Computed values

indium gallium zinc oxide (InGaZnO<sub>4</sub>) (P2/m), O<sub>i</sub>-Si<sub>Ga</sub>, Ga and Zn ordered in rows, charge 0, spin 1/2, about C1 symmetry, nucleus: Ga with 5 O at 1.83 to 2.16 Å, 3.46 Å from the atom with the most spin
functional: r2SCAN on HSE06 geometries
remark: this charge is never the stable one
⁶⁹Ga quadrupolar coupling constant C<sub>Q</sub>: -27.2 MHz
spin density integrated over the atom's Voronoi cell: -0.001 electrons

β-Ga<sub>2</sub>O<sub>3</sub>, Va<sub>Ga</sub>-F<sub>O</sub>, charge 0, spin 1, on the Ga site with 4 O at a mean 1.84 Å and the O site with 3 Ga at a mean 1.91 Å, about C1 symmetry, nucleus: O with 3 Ga at 1.87 to 2.01 Å, 3.18 Å from the atom with the most spin
functional: PBEsol on HSE06 geometries
Fermi contact hyperfine coupling a<sub>iso</sub> of ¹⁷O: -16.3 MHz
b(¹⁷O) in A∥ = a + 2b: -35.2 MHz
spin density integrated over the atom's Voronoi cell: 0.452 electrons

Co(0001) with adsorbed CH<sub>2</sub>NH<sub>2</sub>
functional: rev-vdW-DF2
shortest C–Co bond length between adsorbate and surface: 2.13 Å
shortest N–Co bond length between adsorbate and surface: 2.00 Å
C–H bond distance in the adsorbate: 1.11 Å
C–N bond distance in the adsorbate: 1.47 Å
N–H bond distance in the adsorbate: 1.02 Å

CH<sub>2</sub>C(CH<sub>2</sub>)NCHC* → CH<sub>2</sub>C(CH<sub>2</sub>)N* + CHC* on Si-terminated NiSi<sub>2</sub>(111)
functional: harmonic transition-state theory on r2SCAN+rVV10//rev-vdW-DF2
remark: the same calculation in rev-vdW-DF2 missed its lab check on barriers
log10 k<sub>f</sub>(200 °C) in s⁻¹: -0.7
log10 k<sub>f</sub>(300 °C) in s⁻¹: 1.9
log10 k<sub>f</sub>(400 °C) in s⁻¹: 3.8
base-10 logarithm of the per-site reverse rate constant in s⁻¹ at 300 °C and unit coverages: 4.6

rhombohedral Sb<sub>2</sub>Te<sub>3</sub>, point defect Si<sub>i</sub>, at the chemical-potential limit giving the lowest formation energy, Δμ(Si) = -0.02 eV (elemental reference)
functional: r2SCAN+rVV10 with HSE06 band edges
remark: an unsure finite-size correction; a lower state may be missing; not checked against measurements
defect formation energy at the valence band maximum (q = +4): 1.25 eV
defect formation energy at the valence band maximum (q = +3): 1.43 eV
defect formation energy at the valence band maximum (q = +2): 1.21 eV
formation energy (E<sub>F</sub> = E<sub>g</sub>/2): 1.64 eV

formation of Ta(CH<sub>3</sub>O)<sub>2</sub>N* and CH<sub>3</sub>OH* from Ta(CH<sub>3</sub>O)<sub>3</sub>N* and H* on the nitrogen-terminated (10-11) facet of ε-TaN
functional: r2SCAN+rVV10//rev-vdW-DF2
remark: the same calculation in rev-vdW-DF2 missed its lab check; the saddle is only one stage's, and another may be higher; DFT didn't follow the whole path
E<sub>a</sub> relative to separately adsorbed reactants: 2.27 eV

alpha-Al2O3 (R-3c), N on O's site next to N on O's site, charge +1, spin 1/2, about C1 symmetry, nucleus: Al with 4 O at 1.76 to 2.22 Å and 2 N at 1.86 to 2.05 Å, 2.05 Å from the atom with the most spin
functional: DFT-HSE06
remark: the isotropic part lacks core polarization
smallest-magnitude principal value of the ²⁷Al hyperfine tensor: -14.4 MHz
intermediate-magnitude principal component of A(²⁷Al): -25.5 MHz
largest-magnitude principal value of the ²⁷Al hyperfine tensor: -26.7 MHz

bare Mo(110), reaction Mo(MeCp)(CO)2(NO) → O* + C8H7MoNO2* (Mo(MeCp)(CO)2(NO) = dicarbonyl(methylcyclopentadienyl)(nitrosyl)molybdenum) at a full inhibitor layer of bis(dimethylamino)dimethylsilane (bound by SiMe2(NMe2)2 → SiC6H17N2* + ½ H2; 2.0 per nm²), 1.54 nm² cell
functional: rev-vdW-DF2//r2SCAN+rVV10
remark: not checked against measurements; a spectator ligand has slipped on or left its metal; the inhibitors move aside, over an unknown barrier
reaction energy with the products still adsorbed, referenced to the separated reactants: -2.68 eV

(0001) face of low quartz (SiO<sub>2</sub>), initially adsorbate-free and closed by Si–O–Si linkages, with HF adsorbed to an areal density of 3.5 nm⁻², removal of one surface atom as H2O(g), surface unit cell of 1.44 nm²
functional: r2SCAN+rVV10
remark: not checked against measurements; a rebuilt layer, which a real surface needn't reach; an upper bound
removal energy of the most easily removed site found, with surface species providing any ligands: 1.62 eV

clean RuAl(110) surface, surface Ru atom (bonded to 6 Al and 4 Ru, and to Mo of the adsorbate; 0.3 Å below the adsorbate-free surface's top heavy atom) beside intact adsorbed MoF6, θ = 1.00 nm⁻²
functional: r2SCAN on r2SCAN+rVV10 geometries
remark: partly dissociated, with a bond stretched by over 18%; at best metastable, as a reacted form is lower
net Bader charge of the ruthenium atom in the ground state: -1.47 e
Bader atomic charge q(Ru) in the core-hole final state, hole charge counted: -1.48 e

polar orthorhombic (space group No. 29) ZrO<sub>2</sub> co-substituted with La (6.25% of cation sites) and Y (6.25% of cation sites) plus compensating O-site vacancies (3.12% of O sites), fully relaxed (zero stress), one Zr<sub>28</sub>La<sub>2</sub>Y<sub>2</sub>O<sub>62</sub> SQS realization, single ferroelectric domain, Voigt axes 1 ∥ long lattice vector and 3 ∥ P counted from fluorite
functional: r2SCAN+rVV10
remark: the polar phase is strongly distorted
frozen-ion elastic constant C33: 415 GPa

gaseous Si(SiMe3)F2, name: difluoro(trimethylsilyl)silicon
functional: binary-encounter-Bethe (BEB) theory on Hartree-Fock orbitals with an ωB97M-V threshold
remark: not checked against measurements
electron collisional ionisation rate coefficient in a Maxwellian plasma with kT_e = 2 eV: 4.9e-16 m³/s
electron collisional ionisation rate coefficient in a Maxwellian plasma with kT_e = 3 eV: 3.1e-15 m³/s
electron collisional ionisation rate coefficient in a Maxwellian plasma with kT_e = 5 eV: 1.9e-14 m³/s
electron collisional ionisation rate coefficient in a Maxwellian plasma with kT_e = 10 eV: 1e-13 m³/s